Simulation summary

## KV5Se8 in Cm, #8, T/K = 300
DFT (r2SCAN) results
a-axis lattice thermal conductivity of a single 100 nm grain: 0.93 W m⁻¹ K⁻¹
lattice contribution to the thermal conductivity along b within one grain of size 100 nm: 2.2 W m⁻¹ K⁻¹
grain-interior phonon thermal conductivity parallel to c at 100 nm grain size: 0.82 W m⁻¹ K⁻¹